Within r2SCAN+rVV10, 54.3HfO2·30.9ZrO2·6.4Lu2O3·8.5TiO2 glass (remark: a learned potential made the glass) is found to have an electronic dielectric constant of 4.51 and a static dielectric constant of 21.1.

37.9La2O3·57.1ZrO2·5Ta2O5 glass was studied in r2SCAN+rVV10 (remark: a learned potential made the glass; this method failed its lab check; its conductivities tend to be low), where its Allen-Feldman thermal conductivity (100 K) equals 0.420 W/(m K), its Allen-Feldman thermal conductivity (150 K) equals 0.569 W/(m K), its Allen-Feldman thermal conductivity (200 K) equals 0.671 W/(m K), its Allen-Feldman thermal conductivity (250 K) equals 0.740 W/(m K), its Allen-Feldman thermal conductivity (400 K) equals 0.842 W/(m K) and its Allen-Feldman thermal conductivity (500 K) equals 0.872 W/(m K).